Sc$_2$AsPSe$_8$ [P1]
functional: PET-MAD-S 1.6+D3(BJ) (machine-learned potential)
remark: without LO-TO splitting
highest phonon wavenumber at q = 0 (without LO–TO splitting): 430 cm-1

ordered Al$_{0.5}$Ga$_{0.5}$P$_{0.25}$As$_{0.75}$ [Pmm2]
functional: GFN1-xTB (tight binding)
mean atomic volume: 22.5 A^3/atom

LiGeP [P3m1]
functional: r2SCAN
heat of formation: -0.35 eV atom⁻¹

MgCd [P4/mmm], on the lattice of PdCd
functional: HSE03+SOC
remark: doubtful
average band velocity magnitude at E$_F$: 12.93 10⁵ m/s

MgMnCr$_4$Se$_8$ [F$\bar{4}$3m]
functional: r2SCAN
heat of formation: -0.97 eV atom⁻¹

LaPt$_2$Sn$_2$ [I4/mmm]
functional: r2SCAN+SOC
electronic density of states near the Fermi level (within about 0.2 eV): 0.407 states/eV per atom

YInS2 [R-3m], on the lattice of ScInS2
functional: r2SCAN
⟨d$_{NN}$⟩: 2.772 Å
average of the 6 shortest interatomic distances from the Y site: 2.681 Å

IrRhZnSi [F$\bar{4}$3m]
functional: r2SCAN
e-ph coupling constant: 0.449
electron MFP at 300 K: 15.39 nm

TiRuNiAl [F-43m]
functional: r2SCAN+rVV10
average band velocity magnitude at E$_F$: 3.399 10⁵ m/s

Ba$_3$As$_2$ [P$\bar{3}$m1]
functional: PBEsol
remark: doubtful
c lattice constant: 6.881 Å

Pb$_3$Ge$_2$SeTe$_4$ [R3m]
functional: HSE06
calculated band-gap energy: 0.73 eV

HfNb$_2$CN$_2$ [I4mm]
functional: r2SCAN
c-axis resistivity scaling figure of merit (ρ$_{0λ}$): 148.3 10⁻¹⁶ Ω m²

Li$_2$CdPbO$_4$ [I$\bar{4}$2m]
functional: PBEsol
lowest ω$_{opt}$(Γ) (< 0 if imaginary): 90.78 cm-1

NbW3CN3 [P-6m2]
functional: r2SCAN
electronic density of states near the Fermi level (within about 0.2 eV): 0.336 states/eV per atom

ordered CdS$_{0.4}$Se$_{0.6}$ [Imm2]
functional: PET-MAD-S 1.6 (machine-learned potential)
heat of formation: -0.79 eV atom⁻¹

BaNiRhP$_2$ [I$\bar{4}$m2]
functional: MACE-MPA-0 (machine-learned potential)
bulk modulus B$_0$: 68 GPa

wurtzite BeO [P63mc]
functional: r2SCAN
remark: without LO-TO splitting
highest phonon wavenumber at q = 0 (without LO–TO splitting): 890 cm-1
measured: highest zone-centre phonon = 1097 cm⁻¹ (bromellite, Raman)

WSeS [P$\bar{3}$m1], superlattice with a 4 + 4 repeat
functional: PET-OMAD-S+D3(BJ) (machine-learned potential)
mean atomic volume: 17.6 A^3/atom

HfTi$_2$SiC$_4$ [P3m1]
functional: r2SCAN
lowest ω$_{opt}$(Γ) (< 0 if imaginary): 76.23 cm-1
lattice thermal conductivity at 300 K, averaged over x, y and z: 34.77 W/m-K
in-plane (⊥ c) lattice thermal conductivity at 300 K: 47.23 W/m-K
lattice thermal conductivity (κ$_{xx}$ + κ$_{yy}$ + κ$_{zz}$)/3 at 300 K with one isotope per element: 36.43 W/m-K

Sc$_3$Ru$_2$Cd [P4/mmm]
functional: SG4
Voigt–Reuss–Hill shear modulus: 49.42 GPa
Young's modulus (Voigt–Reuss–Hill average): 129.0 GPa
second-order elastic constant C$_{11}$: 206.1 GPa
second-order elastic constant C$_{12}$: 80.83 GPa
second-order elastic constant C$_{13}$: 76.55 GPa
second-order elastic constant C$_{33}$: 134.8 GPa

Ga$_2$Te$_5$ [Cmc2$_1$]
functional: optB88-vdW
mean atomic volume: 34.0 A^3/atom

ordered LiTlS$_{0.5}$Te$_{1.5}$ [C2]
functional: PBEsol
mean atomic volume: 30.4 A^3/atom

MgBiSbF$_{12}$ [P1], (001) biaxial strain, ε = -1.5%
functional: PET-OMat-S+D3(BJ) (machine-learned potential)
remark: without LO-TO splitting
highest phonon wavenumber at q = 0 (without LO–TO splitting): 675 cm-1

In$_2$O$_3$ [C2/m], uniaxial [100] strain of +3%, laterally clamped
functional: HSE06
calculated E$_g$^dir: 2.117 eV
energy relative to the unstrained structure: 6.127 meV/atom
σ (uniaxial, tension positive): 4.596 GPa
measured: unstrained In2O3 (cubic, Ia-3): band gap = 2.8 eV

Ti$_3$Mn$_2$Fe [P4/mmm], +3% biaxial strain parallel to (001), zero out-of-plane strain
functional: r2SCAN
remark: doubtful; without LO-TO splitting
highest phonon wavenumber at q = 0 (without LO–TO splitting): 255 cm-1

alpha-WCl$_6$, P = 2 GPa
functional: HSE06+D3
change in cell volume: -15.77 %

RbZn4P3 [R-3m]
functional: PBEsol
lowest ω$_{opt}$(Γ) (< 0 if imaginary): 43.61 cm-1

PdNi2Cd3 [P4/mmm]
functional: HSE06
calculated band-gap energy: 0.00 eV

NbBiO$_5$ [P4/n]
functional: r2SCAN+rVV10
heat of formation: -1.74 eV atom⁻¹

HfNbSi$_2$CGe$_3$ [Cm]
functional: HSE06
mean atomic volume: 16.9 A^3/atom

BN [F-43m], +1.2% uniaxial strain along [001]
functional: PBEsol+D3
lowest ω$_{opt}$(Γ) (< 0 if imaginary): 1072 cm-1

ZnSiN$_2$ [R3m]
functional: PBEsol
θ$_D$^el: 667.5 K